Simulation summary

| Crystal | Symmetry | System | Method | Remark | Result |
|---|---|---|---|---|---|
| splitting of the Ge-Ge bond by aqueous F⁻ in the GeF$_3$-GeH$_3$ cluster representing germanium | - | with 3 extra explicit water molecules and 1 M etchant, via an associative route | ωB97M-V/C-PCM//B3LYP-D4 | this method missed its lab check | Gibbs energy of the reactant complex relative to the separated reactants (25 °C) 43.1 kJ/mol; Gibbs energy of the first intermediate relative to the separated reactants (adduct, 25 °C) -25.2 kJ/mol; Gibbs energy of the second transition state relative to the separated reactants (Ge-O forms, 25 °C) -18.7 kJ/mol; Gibbs energy of the second intermediate relative to the separated reactants (adduct, 25 °C) -19.7 kJ/mol; Gibbs energy of the third transition state relative to the separated reactants (Ge-Ge breaks and H transfer, 25 °C) 116.0 kJ/mol; Gibbs energy of the third intermediate relative to the separated reactants (with the bond broken and a new group on the center, 25 °C) 110.2 kJ/mol |
| hydrogen interstitial close to the amorphous HfO$_2$/amorphous InGa$_3$Zn$_2$O$_8$ interface | - | 1.1 Å from interface 1 in a-InGa$_3$Zn$_2$O$_8$, bonded to 1 O for q = +1 and to 2 Zn for q = -1 | TASK | one site in one model; one charge is only metastable; the glass itself may hold the carrier; the same calculation in HSE06 missed its lab check | transition level above valence band of amorphous InGa3Zn2O8 (+1/-1) 2.91 eV |
| bond-switching model of amorphous SiO$_2$ at normal density | - | one Ar atom | r2SCAN+rVV10 | the glass is a bond-switching model | solution energy at the lowest site (from the free gas, negative if bound, median over 5 cells) -0.26 eV; solution energy at the lowest site with zero-point energy (from the free gas, negative if bound, median over 5 cells) -0.25 eV |
| SnCl$_4$ precursor or reactant on an unpassivated α-Al$_2$O$_3$(0001) surface | - | intact molecule, surface coverage 0.73 nm^-2 | r2SCAN+rVV10 | partly dissociated, with a bond stretched by over 18%; at best metastable, as a reacted form is lower in r2SCAN+rVV10 | deformation energy of the surface 2.55 eV; deformation energy of the adsorbate 4.11 eV; interaction energy of the deformed adsorbate and surface -9.30 eV; nonlocal dispersion term of the adsorption energy -0.58 eV; zero-point energy change on adsorption 0.03 eV; highest harmonic wavenumber of the adsorbate 467 cm-1 |
| gaseous AlHI2 | - | name: hydridodiiodoaluminium | PBE0-D3(BJ)//ωB97X-D3(BJ) | not checked against measurements | vertical electron affinity 0.49 eV; adiabatic electron affinity 1.45 eV; anion vertical detachment energy 2.33 eV |
| amorphous carbon hydrogenated to 36 at.% H (model composition C$_{96}$H$_{54}$) | - | one Kr atom | transition-state theory on PBE0-D3(BJ) on r2SCAN+rVV10 geometries | not checked against measurements; the glass is a bond-switching model; uncertain by an order of magnitude or more; a real film may be far more permeable | log10 of the permeability in mol/(m s Pa) (dilute gas, 25 °C, median over 5 cells) -60.0; log10 of the permeability in mol/(m s Pa) (dilute gas, 200 °C, median over 5 cells) -43.1; log10 of the permeability in mol/(m s Pa) (dilute gas, 400 °C, median over 5 cells) -34.5 |
| reaction Al(CH3CH(CH2)CH3)2(N(CH3)2)* → Al(CH3CH(CH2)CH3)(N(CH3)2)* + CH3CH(CH2)CH3* on Al/Sc-terminated Al3Sc(111) | - | - | harmonic transition-state theory on rev-vdW-DF2 | this method missed its lab check on barriers | log10 of the forward rate constant in s⁻¹ (200 °C) 7.3; log10 of the forward rate constant in s⁻¹ (300 °C) 8.3; log10 of the forward rate constant in s⁻¹ (400 °C) 9.0; log10 of the backward rate constant in s⁻¹ (300 °C, per site at unit coverages) 6.2; log10 of the reaction probability per collision from the gas (300 °C) 0.0 |
| Ru(C6H6)(chd) adsorbed on Al-terminated RuAl(100) | - | chd: 1,3-cyclohexadiene | r2SCAN+rVV10//rev-vdW-DF2 | the same calculation in rev-vdW-DF2 missed its lab check | adsorption energy (negative if bound) -0.68 eV; formation energy (against Ru(s), CH4(g) and H2(g)) 14.74 eV |
| SiClCH2CHCH2* ⟶ SiCH2CHCH2* + Cl* at the Si-terminated (011) facet of RhSi (MnP structure type, lattice constants b < a < c) | - | - | rev-vdW-DF2 | not checked against measurements | reaction energy (each species adsorbed separately) -0.07 eV |
| vitreous HfSiO$_4$ | - | one H2O molecule, at the bottleneck of one simulation cell, centered 1.93 Å from the nearest atom of the unperturbed glass, shortest guest–host contact H···O 1.71 Å | r2SCAN on r2SCAN+rVV10 geometries | not checked against measurements; a learned potential made the glass; for the intact gas, which may also react with the glass; the gas only turns or shifts at the saddle; the barrier is only a lower bound for its path | barrier to permeation (highest point of the easiest path through the glass, relative to the free gas) 0.90 eV; barrier to diffusion (highest point of the easiest path through the glass, relative to the lowest site) 2.46 eV |
| wurtzite AlN with Mg on 16.7% of the cation sites and Hf on 16.7% of the cation sites | - | (0001) film at 0% biaxial strain, one quasi-random Al32Mg8Hf8N48 cell | r2SCAN+rVV10 | - | volume per cation site 22.82 Å³; c/a ratio 1.555; mean internal parameter u 0.3898; mean in-plane stress (positive if tensile) 0.0 GPa |
| gaseous Ru(OAc)⁻ | - | quintet, anion of: (acetato)ruthenium | B2GP-PLYP-D3(BJ)//ωB97X-D3(BJ) | the triplet is spin-contaminated, so the true gap may differ much | electronic energy of the triplet relative to the quintet 0.39 eV |
| zinc-blende-type ZnO alloyed with Na and Al at cation fractions of 16.7% and 16.7%, respectively | - | stress-free, Zn$_{32}$Na$_8$Al$_8$O$_{48}$ SQS supercell, one configuration | LDA | not checked against measurements | energy relative to the wurtzite phase -1.5 meV per formula unit |
| isolated system of one neutral nitrogen atom and one neutral cesium atom | - | lowest potential curve found, separated-atom asymptote set to zero | scalar-relativistic LDA | not checked against measurements | interaction energy (1.8 Å apart) -0.599 eV; interaction energy (2 Å apart) -1.044 eV; interaction energy (2.2 Å apart) -1.646 eV |
| zinc-blende BP | - | W$_{i}$, chemical potentials referenced to the elemental phases | HSE06 | a lower state may be missing; a hybrid suits this metal reservoir poorly; not checked against measurements | formation energy with Fermi level in mid gap 7.09 eV; most stable charge with Fermi level in mid gap 0.00 e; formation energy with Fermi level at valence band top (charge +2) 6.09 eV; formation energy with Fermi level at valence band top (charge +1) 6.34 eV; formation energy with Fermi level at valence band top (charge 0) 7.09 eV |
| gaseous MoOCl(NEtMe)⁺ | - | doublet, cation of: chloro(ethylmethylamido)oxomolybdenum | ωB97X-D3(BJ) | - | Mo-O distance 1.630 Å; Mo-Cl distance 2.215 Å; Mo-N distance 1.871 Å; Cl-Mo-N angle 132 degrees; Cl-Mo-O angle 118 degrees; N-Mo-O angle 110 degrees |
| LuNi4B | P6/mmm | - | PBEsol | not checked against measurements | product ρλ of resistivity and mean free path (constant mean free path, along a) 21.9 ×10⁻¹⁶ Ω m²; product ρλ of resistivity and mean free path (constant mean free path, along c) 8.86 ×10⁻¹⁶ Ω m²; product ρλ of resistivity and mean free path (constant mean free path, averaged over directions) 14.7 ×10⁻¹⁶ Ω m² |
| diffusion of the pair of substitutional As and a vacancy on Si sites along the Σ13 (510)[001] symmetric tilt grain boundary in diamond-cubic Si | - | charge state 0 | PBEsol | not checked against measurements | segregation energy from the same defect in bulk Si (negative if bound) -1.17 eV |
| zinc indium gallium oxide ZnInGaO$_4$ | R3m | Be$_{In}$ | G₀W₀@r2SCAN + r2SCAN relaxation energies | a charge may not be stable; the carriers may be the host's own; the host's gap may be too narrow; the carriers probably lie mostly on the host's atoms; not converged with the cell's size; not checked against measurements | transition level above valence band (+3/+2) 0.67 eV |
| amorphous Ta$_2$O$_5$ surface bearing 4.7 OH groups per nm² | - | reaction pyridine → C5H5N(H)* (in which the surface's O-H bond parts, with what it took from the surface in brackets), surface cell area 1.27 nm² | rev-vdW-DF2//r2SCAN+rVV10 | r2SCAN+rVV10 missed its lab check on barriers; from a constrained structure, not a true saddle; one patch of a glass that a learned potential made; the slab has a lower form | activation barrier (from the adsorbed state) 0.20 eV; transition-state energy (relative to the separated reactants) -1.11 eV |
| gas-phase formation of AlH(C$_2$H$_5$)(CH$_3$) and Zn(C$_2$H$_5$)(CH$_3$) from AlH(CH$_3$)$_2$ and Zn(C$_2$H$_5$)$_2$ via ligand exchange | - | - | CCSD(T)//ωB97X-D3(BJ) | not checked against measurements | reaction enthalpy at 298 K -0.6 kJ/mol |
| Pb-doped, O-deficient anatase TiO$_2$ (1 Pb_Ti + 1 V_O in 8 f.u.) | - | most favorable arrangement found, no external stress | LDA | the same calculation in r2SCAN+rVV10 missed its lab check; the rutile cell is partly reconstructed; the anatase cell is partly reconstructed; these methods wrongly put other TiO2 phases below rutile | energy relative to the rutile phase 0.6 meV per formula unit |
| In$_2$S$_3$ monolayer (α-In$_2$Se$_3$ prototype) | - | -1% isotropic in-plane strain, all dipoles reversed in unison, cell fixed along the path | r²SCAN | not checked against measurements | switching barrier 30.87 meV per 5-atom cell |
| gas-phase reaction InEt2(hmds) + HF → InEtF(hmds) + C2H6 | - | hmds: bis(trimethylsilyl)amido | PBE0-D3(BJ) | - | magnitude of the transition state's imaginary frequency 854 cm-1; F-H distance in the transition state (breaking bond) 1.114 Å; In-C distance in the transition state (breaking bond) 2.362 Å; C-H distance in the transition state (forming bond) 1.471 Å; In-F distance in the transition state (forming bond) 2.301 Å |